Computed values

When a two-atom system of uncharged Se and Lu in free space (best candidate found for the electronic ground state) is calculated with scalar-relativistic r2SCAN, the highest occupied molecular orbital energy at a separation of 0.8 Å is -3.14 eV, the highest occupied molecular orbital energy at a separation of 0.9 Å is -3.87 eV, the highest occupied molecular orbital energy at a separation of 1 Å is -3.97 eV, the highest occupied molecular orbital energy at a separation of 1.1 Å is -3.34 eV, the highest occupied molecular orbital energy at a separation of 1.2 Å is -3.80 eV and the highest occupied molecular orbital energy at a separation of 1.3 Å is -3.75 eV.
When the reaction Hf(NMe2)4 → C8H23HfN4* + H* (by C-H scission; Hf(NMe2)4 = tetrakis(dimethylamido)hafnium) at a full inhibitor layer of ethanethiol (bound by EtSH → C2H5S* + ½ H2; 6.1 per nm²), less one molecule per cell, on clean W(110) surface (1.48 nm² surface unit cell) is calculated with r2SCAN+rVV10 (remark: not checked against measurements; the inhibitors move aside, over an unknown barrier), the energy of the transition state with respect to the separated reactants is 0.30 eV, the transition-state energy relative to the adsorbed state is 0.99 eV, the inhibitor-induced shift in transition-state energy (inhibited minus uninhibited surface, each at its best site) is 3.92 eV and the ΔE, separated reactants → adsorbed products is -0.80 eV.
When an O atom (neighbours Ga at 1.89 Å (which has 5 O), In at 2.02 Å (6 O), In at 2.19 Å (5 O)) in a-InGaO (In:Ga = 1:1) (melt-quench model no. 1, without defects, 1 eV smearing, energy calibration from the experimental ZnO peak position) is calculated with r2SCAN with a full core hole (remark: not checked against measurements; a learned potential made the glass), the oxygen K-edge photoabsorption cross section at peak 1 of 3 is 0.98 Mb, the peak absorption cross section at the oxygen K edge (2nd peak out of 3) is 0.63 Mb and the σ_abs at the 3rd of 3 O K-edge peaks is 0.65 Mb.
When the dication [Sb(OH)(H2O)4]²⁺ in water (spin singlet, distorted square-pyramidal coordination) is calculated with ωB97M-V/SMD//B3LYP-D4 with no outer waters, the IAO charge on Sb is 1.75 e, the IAO partial charge of the OH ligand is -0.48 e, the IAO group charge averaged over the water ligands is 0.18 e and the max q_IAO(H) is 0.445 e.
When the aqueous oxidation of the Ge-Si bond of Ge(SiH3)(OH)2-SiH3 (a cluster model of SiGe) by HO2⁻ (1 further explicit water, etchant at 1 mol/L, multistep oxidation) is calculated with ωB97M-V/SMD//B3LYP-D4 (remark: this method missed its lab check; with so few waters the separated reactants lie too high, so the etchant seems too reactive; ωB97M-V's barriers for Ge and SiGe are far above those from measured etch rates), the gas-phase electronic energy component of the Gibbs free energy of activation at 25 °C is 62.0 kJ/mol, the continuum solvation contribution to ΔG‡ at 25 °C is -10.9 kJ/mol, the ZPE correction to the activation free energy at 25 °C is -8.6 kJ/mol, the thermal enthalpy term in the activation free energy at 25 °C is 2.9 kJ/mol and the entropy correction (-TΔS) to the Gibbs activation energy at 25 °C is -7.1 kJ/mol.
When anatase TiO2 with 4 Al for Ti and 2 O vacancies in 12 formula units (one quasi-random cell, stress-free, space group P1, the ideal anatase cell's axes a ≤ b) is calculated with PBEsol on r2SCAN+rVV10 geometries (remark: this method missed its lab check), the electronic contribution to the permittivity along a is 4.84, the b-axis optical permittivity is 4.52 and the cc component of the high-frequency dielectric tensor ε_∞ is 4.82.
We ran optB88-vdW//rev-vdW-DF2 on the formation of Ti(CH3CH(CH2)CH3)I3* and Al(CH3CH(CH2)CH3)2I* from TiI3* and Al(CH3CH(CH2)CH3)3I* on the Al-terminated (110) facet of Al3Ti (remark: this method puts whole depositions too far uphill) and found that its reaction energy for separately adsorbed reactants and products is -0.11 eV.
When the reaction SiH3* → SiH* + H2(g) (elimination from an adsorbed fragment; the group's H leaves with one of its own H atoms) at the two atoms of one dimer (Ge-SiH3 and Ge-H) on otherwise H-covered Si(001) with a (2×1) reconstruction (surface cell area 2.36 nm²) is calculated with ωB97M-V//r2SCAN+rVV10 (remark: not checked against measurements; other bonds change too), the activation energy of the reverse reaction starting from the adsorbed products is 0.23 eV.
When a Br atom (bonded to Ti; one of 4 alike) of intact adsorbed TiBr4 on α-cristobalite SiO2(101) with 4.9 single silanols per nm² (coverage 0.61 per nm²) is calculated with HSE06 ΔSCF on r2SCAN+rVV10 geometries (remark: its lab check passed, but had no case like this), the Br 3d5/2 BE (vs. E_vac of the adsorbate-free surface, one-point calibration to experiment) is 74.95 eV.
When gaseous GaMe3(NH3) (name: amminetrimethylgallium) is calculated with ωB97M-V//ωB97X-D3(BJ) (remark: the ion is at best metastable), the excess-electron orbital RMS radius, dissociated anion is 2.4 Å.
We ran r2SCAN on a regular Si-Si bond with added 2 F near the interface of Si4O5N2 on Si(001) (distance from interface 1 into the Si: 1.0 Å) (remark: one site in one model; not checked against measurements) and found that its passivation energy relative to F2 molecules (negative if exothermic) with the Fermi level at Si midgap is -7.85 eV and its passivation reaction energy (negative if exothermic) from 2 HF, releasing H2 (Fermi level at mid-gap of Si) is -2.22 eV.
When the reaction O-H* + O-Hf(MeCp)2(OMe)* → (O)2Hf(MeCp)2* + MeOH (later ligand exchange; following O-H* + Hf(MeCp)2Me(OMe) → O-Hf(MeCp)2(OMe)* + CH4; the grafted Hf is bonded to one O of the surface) on hydroxylated (-111) surface of monoclinic HfO2, bearing 2.3 terminal and 2.3 bridging OH groups per square nanometre (surface cell area 1.31 nm²) is calculated with HSE06-D3(BJ)//r2SCAN+rVV10 (remark: r2SCAN+rVV10 missed its lab check on barriers; other bonds change too), the barrier height is 1.36 eV, the activation energy of the reverse reaction starting from the adsorbed products is 0.01 eV and the energetic span of the reaction path, desorption included (largest rise from any state to a later one) is 1.91 eV.
We ran HSE06 on an Al dopant on a W site (Al_W) in 2H-WS2 (space group P6_3/mmc) (each chemical potential set to the energy per atom of the pure element) (remark: a hybrid suits this metal reservoir poorly; not checked against measurements) and found that its ΔE_f(q = -2) with the Fermi energy at the VBM is 4.45 eV.
When B–O bond scission by HF(aq) in the BF2-OSi(OH)3 cluster model of borosilicate glass (explicit solvation by 3 further H2O, 1 mol dm⁻³ etchant, by an associative mechanism) is calculated with ωB97M-V/SMD//B3LYP-D4 (remark: this method missed its lab check; in ωB97M-V/SMD it lies below a neighboring minimum, so is no barrier from that side), the G_rel of the B–F bond-forming, H-transfer transition state TS1 (25 °C, zero at separated reactants) is 11.2 kJ/mol.
We ran r2SCAN on a free-standing 1.78 nm thick (110) film of Mo (space group Im-3m) (8 atomic layers, with 7.1 N atoms/nm² adsorbed in an ordered layer on the top face, 300 K, current along [1-1-1], by projection on atomic spheres) and found that its G_layer/G_total (ballistic, layer 6 from the top) is 11.5 %, its G_layer/G_total (ballistic, layer 7 from the top) is 11.1 % and its G_layer/G_total (ballistic, layer 8 from the top) is 21.1 %.
We ran HSE06 on a Mn dopant on a Ge site (Mn_Ge) in rhombohedral GeTe (each chemical potential set to the energy per atom of the pure element) (remark: a hybrid suits this metal reservoir poorly; not checked against measurements) and found that its formation energy (E_F = E_g/2) is -1.55 eV, its stable charge state q at midgap E_F is 0.00 e and its ΔE_f(q = 0) with the Fermi energy at the VBM is -1.55 eV.
We ran r2SCAN on an O atom (bonded to 4 In; 3.86 Å from the defect) at an O vacancy holding one H (charge +1; as H on metal; the missing O was bonded to 2 In and 2 Ga; nearest metals In at 2.0 Å, Ga at 2.3 Å, In at 2.3 Å, Ga at 2.4 Å and In at 2.9 Å) in amorphous InGaZnO_x (In/Ga/Zn molar ratio 3/2/1) (remark: such values missed their lab check; a learned potential made the glass) and found that its ¹⁷O quadrupolar coupling constant C_Q is 2.45 MHz and its electric-field-gradient (EFG) asymmetry η is 0.68.
When the aqueous oxidation of the Si-Si bond of SiH-Si at a corner of a ten-atom cage cut from silicon and capped with H, as on a (111) face (a cluster model of silicon) by H2O2 (one-step oxidation pathway at c_etchant = 1 M, model with 3 additional explicit H₂O) is calculated with LC-ωPBE-D3(BJ)/SMD//B3LYP-D4 (remark: this method missed its lab check; the change with temperature is unreliable), the log10 of the reaction rate per bond in 1/s from the Eyring equation at 80 °C with 1 M etchant is -9.4.
We ran r2SCAN+rVV10 on ruthenocene (RuCp2) on the adsorbate-free Cu(111) surface (undissociated, 1.14 molecules/nm²) and found that its q_ads (Bader, net) is 0.03 e and its ΔWF on adsorption is -1.07 eV.
When dissociative ionization of gas-phase SiFBr2I by electron impact to give SiFBrI⁺ + Br + 2e⁻ is calculated with PBE0-D3(BJ)//ωB97X-D3(BJ) (remark: not checked against measurements), the minimum energy thermochemically required for the reaction at 0 K is 11.60 eV.
We ran B2GP-PLYP-D3(BJ)//ωB97X-D3(BJ) on loss of neutral NH2 on electron ionization of gas-phase Sc(NH2) to leave Sc⁺ and 2 free electrons (remark: not checked against measurements; spin-contaminated) and found that its minimum energy thermochemically required for the reaction at 0 K is 10.03 eV.
When a free-standing (0001) film of 4 cation layers cut from hexagonal (P-3m1) La2O3 (indexed on a 3.9 × 3.9 × 6.1 Å cell, in-plane lattice relaxed, with areas as cut, bare) is calculated with one-shot HSE06 on r2SCAN+rVV10 orbitals and geometries (remark: not checked against measurements), the surface energy (mean of both faces) is 0.64 J/m^2 and the energy relative to the bulk hexagonal (P-3m1) phase is 267.8 meV per cation.
When the N-vacancy pair (N_C–V_C) in 4H-SiC (space group P6_3mc) (4H polytype, charge state -1, at the C site with 4 Si neighbors at 1.89 Å and the C site with 4 Si neighbors at 1.88–1.90 Å) is calculated with r2SCAN, the 2-atom average of the C net atomic charge (Bader) at 3.6 Å from the defect center is -2.76 e, the C Bader charge (one atom, 3.8 Å from the defect center) is -2.74 e, the 2-atom average of the C net atomic charge (Bader) at 4.0 Å from the defect center is -2.69 e, the 2-atom average of the C net atomic charge (Bader) at 4.3 Å from the defect center is -2.75 e, the 2-atom average of the C net atomic charge (Bader) at 4.4 Å from the defect center is -2.74 e and the C Bader charge (one atom, 4.7 Å from the defect center) is -2.70 e.
When the band of the antisymmetric deformation of CH3 bonded to N (mixed with the antisymmetric deformation of CH3 bonded to C; scissor of CH2 bonded to C and N; 6 modes per cell) at the reacting site after the step N-H* + Hf(NEtMe)4 → N-Hf(NEtMe)3* + HNEtMe on β-Si3N4(0001) with 6.0 NH2 and 6.0 NH per nm² (1.5 nm² cell) is calculated with PBEsol (remark: not checked against measurements; the product may have lower forms), the infrared intensity per cell for polarization perpendicular to the surface is 20 km/mol.
We ran scalar-relativistic r2SCAN on a two-atom system of uncharged P and Cr in free space (lowest-energy state found, with respect to the isolated atoms) (remark: not checked against measurements) and found that its energy relative to the separated atoms at R = 1.1 Å is 40.05 eV, its energy relative to the separated atoms at R = 1.2 Å is 25.38 eV, its energy relative to the separated atoms at R = 1.3 Å is 15.94 eV, its energy relative to the separated atoms at R = 1.4 Å is 9.339 eV, its energy relative to the separated atoms at R = 1.5 Å is 4.883 eV and its energy relative to the separated atoms at R = 1.6 Å is 1.945 eV.
We ran transition-state theory on r2SCAN+rVV10 on the reaction Mg-O + H2O → Mg-OH + H-O of one molecule with one Mg-O bond in a-MgSiO3 (for one 1.99 Å Mg–O linkage taken as typical, its attacked Mg having 5 bonds to O and its outgoing O having 1 to Si and 2 to Mg, at 121° and 145° to the linkage) (remark: not checked against measurements; a learned potential made the glass; other bonds change too; may be several orders of magnitude too high; the search is unsure in glasses with a metal; includes the molecule's move from another atom, where it may react more easily; rough, as the saddle's unstable mode wasn't resolved; the attacked bond doesn't fully break; the product is barely a minimum; no tunnelling or back reaction) and found that its log10 of the rate constant in s⁻¹ from the pre-reaction complex at 25 °C is -1.7.
We ran r2SCAN+rVV10 on the reaction Si-N + HF → Si-F + H-N of one molecule with one Si-N bond in a-Si4O5N2 (lowest among the bonds of this kind examined) (remark: barely checked against measurements; a learned potential made the glass; probably about 0.2 eV too low, to judge by coupled cluster on molecules; the attacked bond doesn't fully break) and found that its TS energy (relative to the isolated molecule and bare glass) is -0.33 eV.
We ran r2SCAN on Lu-doped orthorhombic Pbcn Hf0.5Zr0.5O2 with 6.25% of cation sites doped and charge-compensating O vacancies on 1.56% of O sites (stress-free, Hf15Zr15Lu2O63 SQS supercell, one configuration) (remark: not checked against measurements) and found that its energy difference from the polar Pca2_1 phase, E − E(Pca2_1) is 77.2 meV per formula unit.
When the reaction Si3H8* → SiH3SiH2* + SiH3* on Co/Si-terminated CoSi(100) is calculated with optB88-vdW//rev-vdW-DF2 (remark: not checked against measurements; an adsorbate has partly split), the reaction energy for separately adsorbed reactants and products is -0.19 eV.
We ran r2SCAN on r2SCAN+rVV10 geometries on a Si atom (in SiH3; bonded to 3 H, and to O of the surface) of reacted trisilylamine (split into SiH3 (on O) and H6NSi2 (on Zr)) on bare (-111) surface of monoclinic ZrO2 (surface concentration Γ = 0.75 nm⁻²) (remark: other products may be lower) and found that its Bader atomic charge q(Si) in the electronic ground state is 2.77 e, its atoms-in-molecules (AIM) charge on Si with the core vacancy present and its charge counted is 2.13 e and its extra electrons in the adsorbate's Bader volumes with the core hole relative to the ground state (overestimate of charge transfer) is 0.30.
When Al-doped monoclinic Hf0.5Zr0.5O2 (P21/c) with Al on 12.5% of cation sites and charge-compensating vacancies on 3.12% of O sites (epitaxially strained to the (111) plane of the polar phase at 0% biaxial strain, in its own lowest-energy orientation, single Hf14Zr14Al4O62 SQS) is calculated with r2SCAN+rVV10 (remark: not checked against measurements; the monoclinic phase is strongly distorted), the ⟨ε^S⟩, static relative permittivity is 22.1, the clamped out-of-plane static permittivity, long axis ≈55° and twofold axis ≈55° from the film normal, normal within its acute angle is 20.7, the orientationally averaged ε_∞ is 4.50, the smallest principal component of the clamped static dielectric tensor is 16.6, the intermediate principal static dielectric constant (strain-clamped) is 22.1 and the largest principal low-frequency dielectric constant, clamped (fixed strain) is 27.5.
We ran HSE06 ΔSCF on r2SCAN geometries on an O atom (neighbours Ga at 1.89 Å (which has 4 O), Ga at 2.02 Å (5 O), In at 2.19 Å (7 O), In at 2.23 Å (6 O)) in a-InGaO (In:Ga = 2:1) (quenched sample no. 2, free of defects) (remark: not checked against measurements; a learned potential made the glass) and found that its oxygen 1s core-level binding energy minus its mean value in the film without defects is 0.77 eV.